| Compound | Space group | Method | Result |
|---|---|---|---|
| Bi1 P1 S1 Te2 | #10 | r²SCAN+D3(BJ) | crystal density 6.202 g/cc; mean NN distance 2.687 Å; lattice parameter a 7.142 Å; unit-cell edge length b 4.008 Å; c 10.17 Å; conventional-cell β 104.0 deg |
| Br5 Li2 Na1 Tl2 | #8 | r2SCAN | crystal density 4.849 g/cc; mean NN distance 2.765 Å; lattice parameter a 14.94 Å; unit-cell edge length b 4.247 Å; c 10.83 Å; conventional-cell β 122.6 deg |
| MgScCuPt | P4mm | r2SCAN | crystal density 8.221 g/cc; mean NN distance 2.747 Å; lattice parameter a 3.254 Å; c 6.253 Å; Cu-site bond length averaged over the 14 nearest neighbours 2.968 Å |
| Fe1 Pd2 Pt1 | #123 | r2SCAN | crystal density 13.30 g/cc; mean NN distance 2.720 Å; average distance between Pt and its 12 nearest neighbours 2.736 Å; average distance between Pd and its 12 nearest neighbours 2.736 Å |
| Ba2Au2In | Immm | r2SCAN | crystal density 8.413 g/cc; mean NN distance 3.169 Å; lattice parameter a 4.719 Å; unit-cell edge length b 6.710 Å; Au-site bond length averaged over the 10 nearest neighbours 3.330 Å |
| strontium selenogallate | #97 | r2SCAN | crystal density 4.758 g/cc; mean NN distance 2.546 Å; lattice parameter a 7.788 Å; c 6.247 Å; average distance between Ga and its 4 nearest neighbours 2.421 Å |
| In1 Mg2 Rh3 | #123 | r2SCAN | crystal density 8.522 g/cc; mean NN distance 2.702 Å; lattice parameter a 3.141 Å; c 9.323 Å; Mg-site bond length averaged over the 14 nearest neighbours 2.880 Å |
| As4 Ca1 Zn5 | #164 | r2SCAN | crystal density 5.653 g/cc; mean NN distance 2.586 Å; lattice parameter a 4.073 Å; c 13.63 Å; mean radius of the first coordination shell around the zinc site 2.603 Å |
| SrCe3Hg4 | Im-3m | PBEsol | crystal density 10.02 g/cc; mean NN distance 3.280 Å; lattice parameter a 7.574 Å; average distance between Ce and its 8 nearest neighbours 3.280 Å; average distance between Sr and its 8 nearest neighbours 3.280 Å |
| As2 Ca1 La1 Ni2 | #164 | r2SCAN | crystal density 6.204 g/cc; mean NN distance 2.607 Å; lattice parameter a 4.075 Å; c 8.304 Å; Ni-site bond length averaged over the 3 nearest neighbours 2.354 Å |
| Al2 As2 Ga1 In1 Sb2 | #3 | HSE06 | crystal density 4.806 g/cc; mean NN distance 2.559 Å; lattice parameter a 6.006 Å; unit-cell edge length b 6.033 Å; c 6.026 Å; conventional-cell β 90.21 deg |
| C1 La4 S2 | #65 | r2SCAN | crystal density 5.352 g/cc; mean NN distance 2.754 Å; lattice parameter a 8.491 Å; unit-cell edge length b 11.59 Å; c 3.985 Å; mean radius of the first coordination shell around the lanthanum site 2.840 Å |
| Cu2 S1 Te1 | #122 | r2SCAN | crystal density 5.742 g/cc; mean NN distance 2.311 Å; lattice parameter a 5.496 Å; c 10.98 Å; Cu-site bond length averaged over the 4 nearest neighbours 2.390 Å |
| Mn1 Nb2 V1 | #225 | r2SCAN | crystal density 8.159 g/cc; mean NN distance 2.681 Å; lattice parameter a 6.193 Å; V-site bond length averaged over the 8 nearest neighbours 2.681 Å |
| Mg2Hg4Se3S3 | P1 | HSE06 | crystal density 6.184 g/cc; mean NN distance 2.524 Å; lattice parameter a 6.892 Å; unit-cell edge length b 7.290 Å; c 7.296 Å; average distance between S and its 4 nearest neighbours 2.524 Å |
| Ba4 P1 Si1 | #123 | r2SCAN | crystal density 4.193 g/cc; mean NN distance 3.379 Å; lattice parameter a 5.550 Å; c 7.823 Å; Si-site bond length averaged over the 8 nearest neighbours 3.419 Å |